First-principles data

| Formula | Space group | Case | Functional | Result |
|---|---|---|---|---|
| CoInAgCu2 | Cmcm, no. 63 | - | r2SCAN | ΔEf 0.11 eV atom⁻¹ |
| CdHg4STe4 | Imm2, no. 44 | (100) face, thickness t = 9.0 Å | r2SCAN | nearest-neighbor distance averaged over all atoms 2.685 Å; film thickness t from the outermost nuclear positions 7.579 Å; smallest interatomic separation 2.496 Å |
| Co2PdSi2 | P4/mbm, no. 127 | (100) face, thickness t = 6.6 Å | PBEsol | specific surface energy 2.47 J/m² |
| Ag4Al3 | R3, no. 146 | - | r2SCAN+SOC | mean density of states in a window of roughly ±0.4 eV centred on EF 0.283 states/eV per atom |
| TaRh | - | slab cut parallel to the (001) plane, film thickness ca. 11 Å, {0001} surface in the underlying hexagonal setting, Cu substitution at the outermost Rh positions | LDA | work function Φ 4.82 eV |
| MgSc3Au2 | P4/mmm, no. 123 | - | LDA | mean density of states in a window of roughly ±0.2 eV centred on EF 1.029 states/eV per atom |
| CsRbTeF6 | P3 | neutral Li interstitial, 27-atom cell, from the pure elements | HSE06 | E_form -0.95 eV |
| RhSn2 | I4/mcm | Ir substituting for Rh, 1 in 8 | r2SCAN | ΔE_sub 0.50 eV |